First-principles data

crystal  symmetry  system  functional  result
GaAlO3  R32  ε_biax = -3.6% in the (11-20) plane, all other strains zero  PBEsol  E_strain 44.70 meV/atom; average in-plane stress (tensile positive) -22.99 GPa
cubic CoZrF6  -  +2% (110) biaxial strain  PET-OMat-S (machine-learned potential)  E_strain 4.696 meV/atom; average in-plane stress (tensile positive) 2.127 GPa
In2GaAl3N6  Cm  +4.5% shear, axes [100] and [010]  PET-OMat-S (machine-learned potential)  E_strain 6.526 meV/atom; τ 3.729 GPa
ordered Sc0.75In0.25N  C2/m  +2% (001) biaxial strain  PBEsol  E_strain 11.03 meV/atom; average in-plane stress (tensile positive) 7.402 GPa
CdZnSn2O6  R3  -1% uniaxial strain along [11-20]  r2SCAN  E_strain 0.743 meV/atom; stress along the uniaxial loading direction (positive for tension) -1.842 GPa
ordered Ge0.25Si0.75  R3m  +1% (0001) biaxial strain  PBE  E_strain 2.558 meV/atom; average in-plane stress (tensile positive) 1.904 GPa
HgZnSeTe  R3m  ε_biax = -3% in the (10-10) plane, all other strains zero  Stillinger-Weber (force field)  E_strain 21.84 meV/atom; average in-plane stress (tensile positive) -4.558 GPa
Ag  R-3m  +1.5% uniaxial strain parallel to [1-100]  EAM (force field)  E_strain 1.192 meV/atom; stress along the uniaxial loading direction (positive for tension) 1.482 GPa
Cd3HgS3Se  Pm  +1.5% uniaxial strain parallel to [001]  SevenNet-l3i5 (machine-learned potential)  E_strain 0.818 meV/atom; stress along the uniaxial loading direction (positive for tension) 0.649 GPa
CdZnGeO4  Imma  ε_biax = +1.5% in the (010) plane, all other strains zero  MACE-MPA-0 (machine-learned potential)  E_strain 5.295 meV/atom; average in-plane stress (tensile positive) 4.530 GPa
WS2  -  freestanding sheet, uniaxial strain of -1.5% in the sheet plane, transverse to the shortest primitive vector  PBEsol  E_strain 2.980 meV/atom; uniaxial membrane stress (negative in compression) -2.201 N/m
orthorhombic tridymite (SiO2)  C222_1  -2.4% (100) biaxial strain  Vashishta (force field)  E_strain 3.807 meV/atom; average in-plane stress (tensile positive) -1.819 GPa